Calculated properties

optB88-vdW//rev-vdW-DF2 gives the reaction AlH(N(CH3)3)* → AlH* + N(CH3)3* on Al/Cu-terminated θ-CuAl2(101) (remark: the same calculation in rev-vdW-DF2 missed its lab check) an activation barrier from the adsorbed reactant of 0.75 eV. LDA + Kubo-Greenwood on PBEsol geometries predicts that amorphous Ti36Al24N40 (melt-quenched, atoms at rest) (remark: the same calculation in r2SCAN missed its lab check on glasses; the true value may be far higher, owing to localization; a learned potential made the glass) has a residual resistivity of 278 μΩ cm. PBEsol on r2SCAN+rVV10 geometries predicts that a free-standing (101) slab of polar orthorhombic (Pca21) ZrO2 with 8 cation layers (polar axis c, with 1 HF taken up on each face per 37 Å² cell) (remark: not checked against measurements; includes the effect of the field from its faces' net charge; the bare film is only metastable; it may have no barrier to the lower form; only metastable) has an energy change from the bare film (per HF taken up, negative if favorable) of -2.583 eV. rev-vdW-DF2 predicts that an ordered monolayer of the carboxylic acid C12H24O2 (R-COOH → RCOO* + ½ H2, R = undecyl) on bare Ir(111) (3.93 molecules per nm², 1 per cell) (remark: not checked against measurements) has a work function of the uncoated surface of 5.78 eV. rev-vdW-DF2 predicts that the transfer of one chlorine atom from RhCl3* to the surface, leaving RhCl2*, on RhAl(110) (Al/Rh-terminated, 3.0 preadsorbed CH3CH(CH2)CH3/nm²) (1.01 nm² cell) (remark: this method missed its lab check on clean surfaces' barriers; the layer rearranges into a higher form than its reference, and a lower one may exist) has an energy of the transition state relative to the gas-phase reactant of -4.46 eV and an energy of the transition state less that on the clean surface, both relative to the gas of 0.11 eV. HSE06-D3(BJ)//r2SCAN+rVV10 gives the reaction SnH4(g) → SnH3* + H* (dissociative adsorption) at the two atoms of one dimer (bare Ge and bare Ge) on 2×1-reconstructed clean Si(001) (2.36 nm² cell) (remark: r2SCAN+rVV10 missed its lab check on barriers) an activation barrier (from the adsorbed state) of 0.33 eV. r2SCAN+rVV10 predicts that HF/anatase-TiO2(001) (coverage 7.0 nm⁻², clean starting surface) (1.28 nm² cell) (remark: a rebuilt layer, which a real surface needn't reach; the starting surface has a lower form) has a mean Bader charge before the modification (surface O bonded to 1 H of the added atoms) of -1.10 e, a mean Bader charge after the modification (surface O bonded to 1 H of the added atoms) of -1.16 e, a mean length of the intact back bonds to Ti before the modification (surface O bonded to 1 H of the added atoms) of 2.195 Å and a mean length of the intact back bonds to Ti after the modification (surface O bonded to 1 H of the added atoms) of 1.863 Å. DD-PBE0 predicts that F on O's site in amorphous In-Ga-Zn oxide (In:Ga:Zn = 10:1:1) (at an O site originally bonded to Zn at 2.03 Å, In at 2.13 Å, In at 2.16 Å, In at 2.37 Å, Fermi level at the conduction band minimum, against ½F2 and ½O2) (remark: a learned potential made the glass; not checked against measurements; one site in one model; includes a lasting rearrangement of the glass) has a formation energy (charge +1) of -1.18 eV. DFT-r2SCAN gives a silicon–hydrogen defect pair (Si_La–H_i) in A-lanthana (charge 0, Cs symmetry, local vibrational mode: the highest of 7) an isotope shift of the harmonic wavenumber (D in place of the defect's H) of -311.7 cm-1 and a harmonic H/D wavenumber ratio (D in place of the defect's H) of 1.393. HSE06 on r2SCAN geometries gives a Ga atom (bonded to 5 O; to 4 O without the defect; 3.80 Å from the defect) at an O vacancy (charge +2; the missing O was bonded to 3 Ga; nearest metals Ga at 2.1 Å, Ga at 2.3 Å, Ga at 2.7 Å, Ga at 2.7 Å and Ga at 3.8 Å) in amorphous In-Ga mixed oxide with a molar In-to-Ga ratio of 1:5 (remark: such values missed their lab check; a learned potential made the glass) a quadrupole coupling C_Q of ⁷¹Ga of 13.8 MHz. harmonic transition-state theory on optB88-vdW//rev-vdW-DF2 predicts that the reaction tmm* → CH2C(CH)CH2* + H* on Al/Cu-terminated η2-CuAl(001) (axes b < c < a) (tmm: trimethylenemethane) (remark: the same calculation in rev-vdW-DF2 missed its lab check on barriers) has a log10 of the forward rate constant in s⁻¹ (200 °C) of -6.1, a log10 of the forward rate constant in s⁻¹ (300 °C) of -2.7, a log10 of the forward rate constant in s⁻¹ (400 °C) of -0.4 and a log10 of the backward rate constant in s⁻¹ (300 °C, per site at unit coverages) of 3.5. ωB97M-V//ωB97X-D3(BJ) predicts that the vapor-phase conversion of Al(C2H5)3 and NH2 into Al(CH3CH)(C2H5)2 and NH3 by an abstraction mechanism has a reaction enthalpy at 298 K of -61.3 kJ/mol, a Gibbs energy of reaction at 100 °C and 1 bar of -64.3 kJ/mol, a Gibbs energy of reaction at 200 °C and 1 bar of -65.2 kJ/mol, a Gibbs energy of reaction at 300 °C and 1 bar of -66.1 kJ/mol and a Gibbs energy of reaction at 400 °C and 1 bar of -67.1 kJ/mol. DFT-r2SCAN predicts that an aluminum–silicon defect pair (Al_Y–Si_Y) in cubic yttria (No. 206) (charge +1, on the Y site with 6 O at 2.28 Å and the Y site with 6 O at 2.25 to 2.33 Å, atom: Si with 4 O at 1.66 to 1.69 Å, part of the defect) has a Bader charge of Si (ground state) of 3.16 e. DFT-HSE06 predicts that a-La2O3/a-SiO2 interface with a nearby oxygen vacancy (6.0 Å into the amorphous SiO2 from interface 1, at a site bonded to 2 Si) (remark: one site in one model; this method missed its lab check) has an isotropic Si-29 hyperfine coupling of the atom with the most spin (charge state -1) of -1041.8 MHz. r2SCAN molecular dynamics predicts that one impact of a neutral 25 eV Xe atom on p(2×2)-reconstructed Si(100) (initially bare, buckled dimers) after an uptake of 10.2 Cl atoms nm⁻² (incident along the normal, on a line that passes 1.55 Å from Cl 0.7 Å below the top and 1.81 Å from Cl 1.9 Å below the top, slab at 0 K, depths below the host's highest atom, negative above it) (remark: one trajectory, not a mean) has a kinetic energy of the projectile (at 74.1 fs) of 11.09 eV, a kinetic energy of the projectile (at 159.6 fs) of 2.70 eV, a kinetic energy of the projectile (at 321.6 fs) of 2.14 eV, a kinetic energy of the projectile (at 474.6 fs) of 3.52 eV and a kinetic energy of the projectile (at 582.6 fs) of 3.82 eV. DFT-HSE06 predicts that a silicon–silicon defect pair (Si_Al–Si_Al) in theta-aluminum oxide (charge -1, spin 1/2, on the Al site with 4 O at a mean 1.77 Å and the Al site with 6 O at a mean 1.93 Å, about Cs symmetry, nucleus: Al with 6 O at 1.82 to 2.05 Å, 4.78 Å from the atom with the most spin) (remark: this charge is never the stable one; the isotropic part lacks core polarization) has a principal ²⁷Al hyperfine value (smallest in size) of 33.3 MHz, a principal ²⁷Al hyperfine value (middle in size) of 33.4 MHz and a principal ²⁷Al hyperfine value (largest in size) of 38.7 MHz. PBEsol on r2SCAN+rVV10 geometries gives La_Hf at the 180° domain wall on (010) in polar orthorhombic HfO2 (space group Pca2_1) (with the tetragonal pattern reversed and the polar layers in register, which is locally Pbca, at +1% biaxial strain across the polar axis, charge -1, defect at (0, 0, 0) of the non-polar parent's cell, one defect per 53 Å² of wall, wall moving with oxygen crossing the cation plane) (remark: not checked against measurements; uncorrected for its images' field, which can attract the wall) a barrier for the wall to step through the defect (easier direction) of 0.816 eV, a barrier for the wall to step through the defect (harder direction) of 0.888 eV, a highest overall climb for the wall to pass the defect (easier direction) of 0.937 eV and a highest overall climb for the wall to pass the defect (harder direction) of 1.017 eV. harmonic transition-state theory on optB88-vdW//rev-vdW-DF2 predicts that SiHI(ads) → SiI(ads) + H(ads) on CoSi2(110) with mixed Co/Si termination (remark: the same calculation in rev-vdW-DF2 missed its lab check on barriers) has a log10 of the forward rate constant in s⁻¹ (200 °C) of 9.9, a log10 of the forward rate constant in s⁻¹ (300 °C) of 10.5, a log10 of the forward rate constant in s⁻¹ (400 °C) of 10.8 and a log10 of the backward rate constant in s⁻¹ (300 °C, per site at unit coverages) of 8.2. rev-vdW-DF2 predicts that the reaction Ni(CH2CHCH2)(Cp)* → Ni(Cp)* + CH2CHCH2* on Ni/Si-terminated NiSi(111) precovered with 7.8 Ni per nm² (1.16 nm² cell) (remark: this method missed its lab check on clean surfaces' barriers; the barrier may be far too high, as the top wasn't joined to the reactant; a lower path, on which other bonds change too, may exist; no saddle, as the path falls straight to the products) has an energy of the proposed path's top relative to the gas-phase reactant of -3.41 eV. r2SCAN-D4/SMD//B3LYP-D4 predicts that the Si-F cleavage reaction between the OH⁻ anion and halogen-etched silicon in aqueous media (cluster model: Si(SiH3)3-F) (6 further explicit waters, etchant at 1 mol/L, associative path) (remark: this method missed its lab check; the change with temperature is unreliable) has a log10 of the Eyring rate per bond in s⁻¹ (80 °C, 1 mol/L of etchant) of 9.8. PBE0-D3(BJ)//ωB97X-D3(BJ) predicts that the product complex for the gas-phase protonolysis reaction Ta(CH3O)5 + HI → Ta(CH3O)4I + CH3OH (singlet) (remark: not checked against measurements) has an enthalpy at 298 K relative to the separated reactants of -98.2 kJ/mol. HSE06 on r2SCAN geometries predicts that an O atom (neighbours Ga at 1.80 Å (which has 4 O), Ga at 2.03 Å (3 O), In at 2.11 Å (5 O); 3.17 Å from the defect) at an O vacancy (charge 0; the missing O was bonded to 1 In and 3 Ga; nearest metals Ga at 1.5 Å, Ga at 2.0 Å, Ga at 2.4 Å, In at 2.5 Å and Ga at 3.2 Å) in amorphous In-Ga-Zn oxide (In:Ga:Zn = 1:4:1) (remark: such values missed their lab check; a learned potential made the glass) has a quadrupole coupling C_Q of ¹⁷O of 5.63 MHz and a field-gradient asymmetry η of 0.29. rev-vdW-DF2//r2SCAN+rVV10 predicts that the etch step (*O)2Si(OH)2 + H2O(g) → (*O)Si(OH)3 + *OH (H2O breaking the Si-O back bond; once the site has reacted with 1 H2O) on a-Si2N2O slab carrying 1.7 NH2, 3.4 OH and 3.4 NH per nm² of surface (at the Si that starts bonded to O at 1.60, O at 1.63, O at 1.63 and O at 1.63 Å, whose 1.60 Å bond breaks, 1.18 nm² cell) (remark: r2SCAN+rVV10 missed its lab check on barriers; its edge-sharing tetrahedra may be unusually reactive; one patch of a glass that a learned potential made; one site of one small amorphous model; the surface is metastable, as it has a lower form) has an activation barrier (from the adsorbed state) of 1.40 eV, a transition-state energy (relative to the separated reactants) of 0.64 eV and a reverse barrier of 1.38 eV. DFT-r2SCAN gives a Si vacancy near the interface of SiO2 on Si(001) (model 2) (2.7 Å into the Si from interface 1) (remark: one site in one model; one charge is only metastable; includes a wider rearrangement of the stack; the same calculation in HSE06 missed its lab check) a transition level above valence band of Si (+1/0) of -0.05 eV and a transition level above valence band of Si (-1/-2) of 0.93 eV. DFT-PBEsol predicts that the perfect fcc lattice of copper (pulled normal to (001) at 0 K with the lateral lattice held and no shear, in its smallest cell, which allows no slip) (remark: not checked against measurements) has an ideal tensile strength (the highest normal stress) of 28.0 GPa. rev-vdW-DF2 gives the transition state for diffusion of B into the Rh(110) surface (1.6 B atoms/nm², between its most stable site on the surface and that up to 2.15 Å deep) a largest displacement of a host atom of 0.92 Å and a strain energy of the host lattice of 1.24 eV. DFT-PBEsol predicts that tetragonal (P42/nmc) HfO2 doped with 12.5 at.% Ce (cation basis) (clamped to the polar phase's (001) plane at +2% biaxial strain, in its own lowest orientation, one quasi-random Hf28Ce4O64 cell) (remark: the same calculation in r2SCAN+rVV10 missed its lab check; the tetragonal cell is distorted, and is tetragonal only on average) has an energy relative to the polar Pca21 film of -11.9 meV per formula unit. DFT-HSE06 gives Sr on Hf's site next to a vacancy of O in HfZrO4 (Pc) (polar orthorhombic phase, Hf and Zr in alternate (001) planes, charge -1, spin 1/2, on the O site with 2 Hf and 1 Zr at a mean 2.11 Å, about C1 symmetry, nucleus: O with 2 Hf at 2.04 to 2.26 Å and 2 Zr at 2.15 to 2.27 Å, 5.48 Å from the atom with the most spin) an isotropic ¹⁷O hyperfine coupling a of -9.23 MHz, an axial ¹⁷O hyperfine coupling b (A∥ = a + 2b) of -1.40 MHz, a quadrupole coupling eQVzz/h of ¹⁷O of -1.00 MHz, a field-gradient asymmetry η of 0.41, a net spin on the atom (in its Voronoi cell) of 0.009 electrons and a net s spin on the atom (in its PAW sphere) of 0.001 electrons. G0W0@ωB97X-D3(BJ)//ωB97X-D3(BJ) gives gaseous InCl(OH2) (name: aquachloroindium) a binding energy of occupied level 1 (counted from the highest, with levels of like energy grouped) of 9.2 eV. rev-vdW-DF2//r2SCAN+rVV10 predicts that aniline adsorbed on clean GaP(110) (coverage 0.80 per nm², intact) (remark: the same calculation in r2SCAN+rVV10 missed its lab check) has an adsorption energy (negative if bound) of -1.28 eV. RPBE//r2SCAN+rVV10 gives the reaction Zn* + 2 F* + 2 Htfac(g) → Zn vacancy + Zn(tfac)2(g) + 2 HF(g) (tfac = trifluoroacetylacetonate) at a top Zn atom (originally bonded to 5 F) on ZnF2(110) (1.65 nm² cell) (remark: r2SCAN+rVV10 missed its lab check on which materials etch) an overall reaction energy per atom removed of 1.26 eV. optB88-vdW//rev-vdW-DF2 predicts that the reaction Ru(EtCp)2* → Ru(cyclo[C(CH2CH3)CCHCHCH])(EtCp)* + H* on Ru(10-15) precovered with 5.9 NH per nm² (1.69 nm² cell) (remark: the same calculation in rev-vdW-DF2 missed its lab check on clean surfaces' barriers; the layer rearranges into a higher form than its reference, and a lower one may exist; the search may have missed a lower arrangement of the layer; the barrier may be too low, as DFT didn't follow the whole path) has an energy of the transition state relative to the gas-phase reactant of -0.91 eV and an energy of the transition state less that on the clean surface, both relative to the gas of 1.50 eV.